{"compound": "gas-phase dissociation In(vinyl)⁺ → In⁺ + C2H3", "method": "ωB97M-V//ωB97X-D3(BJ)", "remark": "not checked against measurements", "ΔE_diss(0 K) [eV]": 0.83}
{"compound": "the reaction RuO4* → RuO3* + O* on Ru(0001) precovered with 5.9 O per nm²", "system": "1.02 nm² cell", "method": "harmonic transition-state theory on RPBE//rev-vdW-DF2", "remark": "a bond is so stretched that an adsorbate may be little more than its pieces; an adsorbed state may be short-lived; a ligand has nearly left the adsorbed molecule; no saddle was found on the path; may be too fast, as any rise to the separated fragments isn't counted", "log₁₀ of the forward rate constant kf (s⁻¹) at 200 °C": 13.0, "log₁₀ of the forward rate constant kf (s⁻¹) at 300 °C": 13.1, "log₁₀ of the forward rate constant kf (s⁻¹) at 400 °C": 13.1}
{"compound": "m-ZrO2 (P21/c)", "system": "clamped to the polar phase's (111) plane at -1% biaxial strain, in its own lowest orientation", "method": "r²SCAN", "remark": "not checked against measurements; the monoclinic phase is strongly distorted", "mean strain-clamped static permittivity, electronic plus ionic": 24.0, "clamped out-of-plane static permittivity, long axis ≈55° and twofold axis ≈55° from the film normal, normal within its acute angle": 22.1, "mean optical dielectric constant": 4.85, "lowest principal static dielectric constant at constant strain": 16.9, "middle eigenvalue of the static dielectric tensor at fixed strain": 23.6, "greatest principal value of the static relative permittivity tensor at zero strain change": 31.5}
{"compound": "wurtzite zinc oxide", "system": "Cu_Zn-H_i complex, charge +1, spin 1/2, about Cs symmetry, nucleus: Zn with 4 O at 1.96 to 2.02 Å, 3.04 Å from the atom with the most spin, mean of 2 alike", "method": "HSE06", "CQ(⁶⁷Zn) [MHz]": 7.56, "η_EFG": 0.25, "Voronoi spin population of the atom [electrons]": 0.000, "PAW-sphere s spin population of the atom [electrons]": -0.001, "Np↑ − Np↓ in the atom's PAW sphere [electrons]": -0.001, "integrated d spin density inside the atomic PAW sphere [electrons]": 0.001}
{"compound": "Hf-substitutional Sn in freestanding ML 1T-HfSe2", "method": "r²SCAN+rVV10", "remark": "such values missed their lab check", "(0/−1) charge transition level above the VBM [eV]": 0.75, "(0/−1) charge transition level below the CBM [eV]": 0.20, "(0/-1) transition level referenced to vacuum [eV]": -5.15, "(−1/−2) charge transition level above the VBM [eV]": 1.11, "(−1/−2) charge transition level below the CBM [eV]": -0.16, "(-1/-2) transition level referenced to vacuum [eV]": -4.79}
{"compound": "reaction 5/2 AlH3(N(CH3)3)(g) + 1/3 [MoF5]3(g) → Mo(s) + 5/2 AlHF2(g) + 5/2 N(CH3)3(g) + 5/2 H2(g)", "method": "optB88-vdW//rev-vdW-DF2", "remark": "this method missed its lab check, putting depositions too far uphill", "reaction energy (electronic) [eV]": -3.83, "ΔrG at 200 °C, pi = 1 bar for every gas [eV]": -7.19, "ΔrG at 300 °C, pi = 1 bar for every gas [eV]": -7.84, "ΔrG at 400 °C, pi = 1 bar for every gas [eV]": -8.48}
{"compound": "reaction Ti(CH3CH(CH3)O)2N* + H* → Ti(CH3CH(CH3)O)N* + CH3CH(CH3)OH* on N/Ti-terminated TiN(100)", "method": "optB88-vdW//rev-vdW-DF2", "remark": "the same calculation in rev-vdW-DF2 missed its lab check; the saddle is only one stage's, and another may be higher; DFT didn't follow the whole path", "ΔE‡ from the separately adsorbed reactants [eV]": 1.94}
{"compound": "interstitial H in a non-crystalline In-Ga-Zn mixed oxide (In:Ga:Zn = 1:3:6 by moles of metal)", "system": "charge -1, with H bonded to Ga at 1.57 Å, In at 2.44 Å, and 2.53 Å from the nearest O", "method": "r²SCAN", "remark": "a learned potential made the glass; this method's wavenumbers just missed their lab check", "maximum harmonic vibrational wavenumber of H [1/cm]": 1890, "Bader charge of H [e]": -0.43}
{"compound": "amorphous HfO2 with 6.7 OH per nm²", "system": "inhibitor layer of imidazole (bound by imidazole + OH* → C3H3N2* + H2O), 1.19 nm² cell", "method": "ωB97M-V//r²SCAN+rVV10", "remark": "r2SCAN+rVV10 missed its lab check on layers' densities and losses; one patch of a glass that a learned potential made; the full layer is unfavourable at 200 °C and 100 Pa", "saturation density of molecules, until sites are exhausted or further molecules bind over 0.5 eV more weakly than the first [molecules per nm²]": 3.3}
{"compound": "clean copper (111) surface", "system": "reaction [C6H4N3]* + HfCp(NMe2)3 → NMe2* + [C6H4N3]Hf(C5H5)(NMe2)2* (HfCp(NMe2)3 = (cyclopentadienyl)tris(dimethylamido)hafnium) at a full inhibitor layer of benzotriazole (bound by benzotriazole → C6H4N3* + ½ H2; 4.7 per nm²), less one molecule per cell,, 1.48 nm² cell", "method": "optB88-vdW//r²SCAN+rVV10", "remark": "not checked against measurements; a surface atom is drawn up, over an unknown barrier", "reaction energy from the separated reactants to the adsorbed products [eV]": -0.21}
{"compound": "amorphous InGaZnO4 generated with a cooling rate of 3 K/ps", "system": "In atom (bonded to 6 O at 2.11 to 2.45 Å), defect-free, quenched sample 8", "method": "r²SCAN", "remark": "such values missed their lab check, which had only other elements; a learned potential made the glass", "nuclear quadrupole interaction constant C_Q(¹¹⁵In) [MHz]": 229, "quadrupolar asymmetry": 0.46}
{"compound": "planar-constrained hexagonal h-Al0.67Sc0.33N with 8.33% of the cations replaced by Ga", "system": "clamped to the wurtzite phase's (0001) plane at -3% biaxial strain, one quasi-random Al28Sc16Ga4N48 cell", "method": "LDA", "remark": "not checked against measurements", "lattice parameter a [angstrom]": 3.150, "cell length c [angstrom]": 4.570}
{"compound": "3C-gallium phosphide", "system": "N_i", "method": "r²SCAN with HSE06 band edges", "remark": "a lower state may be missing; such peaks were too low in GaN", "photoluminescence peak energy for radiative recombination of a valence-band hole with the defect in charge state -1 [eV]": 1.05}
{"compound": "N(CH3)2 adlayer on the Al-terminated Al3Ta(110) surface", "system": "1.4 nm² cell", "method": "r²SCAN+rVV10//rev-vdW-DF2", "remark": "not checked against measurements; lies above a mixture of thinner and denser layers in rev-vdW-DF2", "integral formation energy per adsorbate at 5.0 nm⁻² coverage, vs. CH4(g), NH3(g) and H2(g) [eV]": 1.37}
{"compound": "gaseous Co(OAc)", "system": "name: (acetato)cobalt", "method": "ωB97X-D3(BJ)", "length of the shortest bond between central Co and ligand O [angstrom]": 2.024, "max. central atom-ligand distance d(Co-O) [angstrom]": 2.070, "angle O-Co-O [°]": 65}
{"compound": "trigonal Al2YSi2", "space_group": "P-3m1", "system": "r2SCAN structure", "method": "LAK", "resistivity–mean free path product for transport along a, constant-λ approximation [×10⁻¹⁶ Ω m²]": 12.5, "(ρ₀λ)_c, constant mean free path [×10⁻¹⁶ Ω m²]": 110, "ρλ product (constant mean free path, from the direction-averaged conductivity) [×10⁻¹⁶ Ω m²]": 17.8}
{"compound": "heavily doped InGaZnO4 (R3m) in which 1.4×10²¹ fluorine atoms per cm³ replace 2.78% of the oxygen atoms", "system": "crystal with Ga and Zn in separate layers, periodic array of neutral dopants, site beside 1 Ga and 3 Zn, at the undoped r2SCAN lattice, site symmetry m, no spin-orbit coupling", "method": "LAK on r²SCAN geometries", "remark": "not checked against measurements; another form is close in energy, and other methods may prefer it", "root-mean-square matrix element for electron scattering by dopants, multiplied by the cell volume, at wavevector transfer 0.73 Å⁻¹ and 1.51 eV from the band edge [eV Å³]": 15}
{"compound": "bare Si(100) slab with p(2×2) dimer buckling", "system": "O atom (bonded to C and Si, and to Si of the surface) of intact adsorbed SiMe3(OMe), coverage 0.85 per nm²", "method": "r²SCAN+rVV10", "remark": "at best metastable, as a reacted form is lower", "O–C bond length [angstrom]": 1.47, "O–Si bond length [angstrom]": 1.76, "O(adsorbate)-Si(surface) bond distance [angstrom]": 1.86, "height relative to the topmost heavy atom of the surface before adsorption [angstrom]": 1.3}
{"compound": "O2_ad → 2 O_ad on Rh(111) with a preadsorbed O layer of 6.0 atoms nm⁻²", "system": "1.01 nm² cell", "method": "harmonic transition-state theory on r²SCAN+rVV10//rev-vdW-DF2", "remark": "the same calculation in rev-vdW-DF2 missed its lab check on clean surfaces' barriers; any barrier to entering the layer is left out; the slab's lower magnetic state isn't used", "log10 of the reactive sticking coefficient at 300 °C, neglecting site blocking by the layer": 0.0}
{"compound": "low-cristobalite SiO2 (101) facet terminated by single silanols at 4.9/nm²", "system": "O atom (in C6H19BHfN3O2; bonded to B and Hf; accepting an H bond from O) of the adsorbed product of the step B-O-H* + Hf(NMe2)4 → B-O-Hf(NMe2)3* + HNMe2 (earlier: BCl3 binds at O-H and loses Cl as HCl, then H2O replaces the grafted group's Cl with OH, releasing HCl (twice)), coverage 0.61 per nm²", "method": "HSE06 ΔSCF on r²SCAN+rVV10 geometries", "remark": "not checked against measurements; the product may have lower forms", "O 1s binding energy shift relative to O bonded to 2 H in gas-phase H2O [eV]": -3.07}
{"compound": "elementary step AlI2* + NiCl2* → AlClI2* + NiCl* on Al/Ni-terminated NiAl(110)", "method": "rev-vdW-DF2", "remark": "this method puts whole depositions too far uphill; a pose with a barely broken bond is lower", "reaction energy with each species adsorbed separately [eV]": -0.13}
{"compound": "planar-constrained hexagonal h-AlN with 4.17% of the cations replaced by Cr", "system": "stress-free, one quasi-random Al46Cr2N48 cell", "method": "PBEsol", "remark": "not checked against measurements", "relative energy with respect to the wurtzite phase [meV per formula unit]": 149.1}
{"compound": "indium zinc oxide (amorphous, 1 In per 1 Zn)", "system": "O atom (neighbours Zn at 1.87 Å (which has 4 O), Zn at 2.00 Å (4 O), In at 2.23 Å (5 O), In at 2.40 Å (6 O)), defect-free, quenched sample 1, 1 eV broadening, energy scale calibrated to ZnO's measured peak", "method": "r²SCAN with a full core hole", "remark": "not checked against measurements; a learned potential made the glass", "maximum cross-section σ_max of the 1st of 5 O K-edge absorption peaks [Mb]": 0.93, "O K-edge XAS peak cross-section (peak 2 of 5) [Mb]": 0.89, "O K-edge XAS peak height (absolute cross section, 3rd of 5 peaks) [Mb]": 0.86, "O K-edge XAS peak cross-section (peak 4 of 5) [Mb]": 0.44, "O K-edge XAS peak cross-section (peak 5 of 5) [Mb]": 0.48}
{"compound": "an isolated pair of neutral Br and Ru atoms", "system": "lowest electronic state found, spin-unrestricted", "method": "scalar-relativistic r²SCAN", "number of unpaired electrons (nα − nβ) at r = 0.3 Å": 1, "number of unpaired electrons (nα − nβ) at r = 0.35 Å": 1, "number of unpaired electrons (nα − nβ) at r = 0.4 Å": 1, "number of unpaired electrons (nα − nβ) at r = 0.45 Å": 1, "number of unpaired electrons (nα − nβ) at r = 0.5 Å": 1, "number of unpaired electrons (nα − nβ) at r = 0.6 Å": 1}